amorphous Si2N2O with 1.7 NH2, 3.4 OH and 3.4 NH per nm², etch step (*NH)(*O)SiF2 + HF(g) + H2O(g) → (*NH)SiF3 + *OH + H2O(g) (HF breaking the Si-O back bond, with H2O as the proton's relay; once the site has reacted with 1 HF), at the Si that starts bonded to F at 1.58, F at 1.60, O at 1.62 and N at 1.68 Å, whose 1.62 Å bond breaks, 1.18 nm² cell | HSE06-D3(BJ)//r2SCAN+rVV10 (remark: r2SCAN+rVV10 missed its lab check on barriers; a higher saddle may lie on the way; a lower path may exist; its edge-sharing tetrahedra may be unusually reactive; one patch of a glass that a learned potential made; one site of one small amorphous model; the saddle covers only a later part of the step; the surface is metastable, as it has a lower form) | activation energy from the adsorbed state: 3.11 eV | relative TS energy (separated reactants = 0): 1.54 eV
bare GaAs(110), etch step *AsH + HCl(g) → Cl (on 1 Ga) + *AsH-H (HCl splitting its H-Cl bond; once the site has reacted with 1 HCl), 1.35 nm² cell | rev-vdW-DF2//r2SCAN+rVV10 (remark: not checked against measurements; a barrierless path may exist) | activation energy from the adsorbed state: 0.79 eV | relative TS energy (separated reactants = 0): 0.12 eV | E<sub>a</sub> (reverse): 0.50 eV
Cl-terminated Si<sub>0.5</sub>Ge<sub>0.5</sub>(100)-(2×1) surface with one Cl per dimer atom, etch step (*Ge)2(*SiCl)GeCl → the surface without it + GeCl2(g) (GeCl2 leaving, with its neighbour's Cl), r(Ge–Cl) 2.16 Å, r(Ge–Ge) 2.44 and 2.45 Å, r(Ge–Si) 2.47 Å in the initial state, 1.22 nm² cell | RPBE//r2SCAN+rVV10 (remark: r2SCAN+rVV10 missed its lab check on barriers; for the first to leave a perfect terrace; no saddle was found; one random arrangement of the alloy) | forward activation energy: 2.92 eV
Si(100)-(2×1), with one H on each dimer atom, reaction Si-H* + AlMe2Cl → Si-Me* + AlHMeCl (ligand's swap with surface hydrogen), 1.18 nm² cell | HSE06-D3(BJ)//r2SCAN+rVV10 (remark: not checked against measurements) | activation energy from the adsorbed state: 1.07 eV | relative energy of the TS (separated reactants = 0): 0.36 eV | reverse activation barrier E<sub>a</sub>,r with respect to the adsorbed products: 1.00 eV | overall ΔE‡ including the desorption step (greatest rise from any state to any that follows it): 1.07 eV
bare bixbyite In2O3(111), ligand transfer O* + POCl3 → O-POCl2* + Cl*, which hands Cl to a top In atom (originally bonded to 5 O), 1.78 nm² cell | ωB97M-V//r2SCAN+rVV10 (remark: not checked against measurements; the ligand ends on another atom) | activation energy from the initial state: 0.35 eV | transition-state energy vs. reactants at infinite separation: -0.81 eV | E<sub>b</sub>,rev: 2.51 eV | overall activation barrier (maximum energy increase from any state to a subsequent one): 0.35 eV
H-covered 3C-SiC(001)-2×1, reaction NH3(g) + H* → NH2* + H2(g) (exchange with a surface group; the two bonds swap partners) at a surface Si atom, 1.52 nm² cell | rev-vdW-DF2//r2SCAN+rVV10 (remark: not checked against measurements) | activation energy from the adsorbed state: 1.53 eV | saddle-point energy relative to the separated reactants: 1.33 eV | E<sub>b</sub>,rev referenced to the adsorbed products: 1.70 eV | E<sub>a</sub>,overall incl. desorption (largest energy increase from any state to a later one): 1.53 eV
amorphous Al2O3 with 7.2 OH per nm², etch step *Al + *OH + HF(g) → *Al-F + H2O(g) (HF turning OH into H2O), 1.11 nm² cell | ωB97M-V//r2SCAN+rVV10 (remark: not checked against measurements; a barrierless path may exist; one patch of a glass that a learned potential made; other bonds change too; the surface is metastable, as it has a lower form) | activation energy from the adsorbed state: 0.30 eV | transition-state energy vs. reactants at infinite separation: -0.60 eV | reverse barrier height referenced to the adsorbed products: 0.14 eV
α-cristobalite SiO<sub>2</sub>(101) with a single-silanol density of 4.9 nm⁻², reaction O-SiH2(NHtBu)* + MeOH → O-SiH2(OMe)* + tBuNH2 (co-reactant's ligand exchange; following O-H* + SiH2(NHtBu)2 → O-SiH2(NHtBu)* + tBuNH2; the grafted Si is bonded to one O of the surface), cell area 1.63 nm² | HSE06-D3(BJ)//r2SCAN+rVV10 with a ωB97M-V cluster correction (remark: r2SCAN+rVV10 missed its lab check on barriers; a higher saddle may lie on the way; the saddle covers only part of the step) | activation energy from the adsorbed state: 0.71 eV | relative energy of the TS (separated reactants = 0): -0.11 eV | overall ΔE‡ including the desorption step (greatest rise from any state to any that follows it): 0.71 eV
fluorinated w-ZnO(10-10) (11.9 F/nm²), ligand transfer F* + Si(CH3)3(OCH3) → OCH3* + SiF(CH3)3, which hands OCH3 to a top Zn atom (originally bonded to 4 F and 1 O), 1.34 nm² supercell | RPBE//r2SCAN+rVV10 (remark: r2SCAN+rVV10 missed its lab check on barriers; a higher saddle may lie on the way; the surface is metastable, as it has a lower form) | activation energy from the adsorbed state: 0.47 eV | transition-state energy vs. reactants at infinite separation: 1.32 eV | reverse barrier height referenced to the adsorbed products: 1.08 eV | E<sub>a</sub>,overall (largest rise from any state to a later one, incl. desorption): 1.32 eV
otherwise bare GaN(10-10), reaction H2O(g) + Cl* → OH* + HCl(g) (exchange with a surface group; the molecule's H atom bonds to the surface group's Cl atom, and the rest of the molecule stays on the surface) at a surface Ga atom, next to an H-covered N atom, in-plane cell area 1.32 nm² | rev-vdW-DF2//r2SCAN+rVV10 (remark: not checked against measurements; no saddle was found) | activation energy from the adsorbed state: 2.51 eV
H-terminated Ge(111) (one H per surface Ge atom), etch step F2(g) → F (on a further Ge) + F (on the site's own Ge), with the surface's Ge-Ge and Ge-Ge (the named bond) parted, and Ge-H formed (the first reaction of F2 near the Ge-Ge back bond of (*Ge)3GeH), cell area 1.25 nm² | r2SCAN+rVV10 (remark: this method missed its lab check on barriers; another bond may react more easily; no saddle was found) | activation energy relative to the start of the reaction path: 0.00 eV
diamond(111):F, one F on each outermost C, etch step (*C)3CF + F(g) → (*C)2CF2 + *C• (F• breaking the C-C back bond), 0.88 nm² supercell | RPBE//r2SCAN+rVV10 (remark: r2SCAN+rVV10 missed its lab check on barriers; semilocal DFT tends to lower or remove radicals' barriers) | activation energy from the adsorbed state: 5.96 eV | transition-state energy vs. reactants at infinite separation: 5.94 eV
NH<sub>2</sub>/NH-terminated a-Si<sub>3</sub>N<sub>4</sub> (4.3 NH<sub>2</sub> nm⁻², 4.3 NH nm⁻²), etch step (*N)2(*NH)Si(OH) + H2O(g) + H2O(g) → (*N)2Si(OH)2···*NH2 + H2O(g) (H2O adding across the Si-N back bond (to *NH), with a second H2O as the proton's relay), reacting Si (pre-reaction bonds Si–O 1.64, Si–N 1.71/1.79/1.86 Å), 1.16 nm² slab cell | rev-vdW-DF2//r2SCAN+rVV10 (remark: r2SCAN+rVV10 missed its lab check on barriers; a lower path may exist; its edge-sharing tetrahedra may be unusually reactive; one patch of a glass that a learned potential made; one site of one small amorphous model; other bonds change too; the surface is metastable, as it has a lower form) | activation energy from the adsorbed state: 1.68 eV | relative TS energy (separated reactants = 0): 0.35 eV | reverse activation barrier with respect to the adsorbed final state: 3.35 eV
H-terminated AlN(0001) apart from the reaction site, reaction NH3(g) + C2H5* → NH2* + C2H6(g) (exchange with a surface group; the molecule's H atom bonds to the surface group's C atom, and the rest of the molecule stays on the surface) at a surface Al atom, 0.75 ML H coverage, H on an adjacent Al, 1.00 nm² surface cell | ωB97M-V//r2SCAN+rVV10 (remark: not checked against measurements; a higher saddle may lie on the way; the barrier may be largely the molecule's release from another site) | activation energy from the adsorbed state: 1.63 eV | saddle-point energy relative to the separated reactants: -0.92 eV | E<sub>b</sub>,rev referenced to the adsorbed products: 1.11 eV
amorphous Zn2SiO4, reaction Zn-O + H2 → Zn-H + H-O of one molecule with one Zn-O bond, at the bond with the lowest transition state found | rev-vdW-DF2 on r2SCAN+rVV10 geometries (remark: barely checked against measurements; a learned potential made the glass; probably about 0.2 eV too low, to judge by coupled cluster on molecules; the search is unsure in glasses with a metal; reducing the cations instead may be far more favourable; the attacked bond doesn't fully break; a higher saddle may lie on the way) | E<sub>TS</sub> − E(lowest state of the molecule beside the bond): 0.27 eV
amorphous HfF4, ligand transfer F* + HBr → Br* + HF, which hands Br to a top Hf atom (originally bonded to 6 F), 1.39 nm² cell | r2SCAN+rVV10 (remark: this method missed its lab check on barriers; one site of one small amorphous model) | activation energy from the adsorbed state: 0.35 eV | transition-state energy vs. reactants at infinite separation: -0.18 eV | reverse barrier height referenced to the adsorbed products: 0.25 eV | E<sub>a</sub>,overall (largest rise from any state to a later one, incl. desorption): 0.70 eV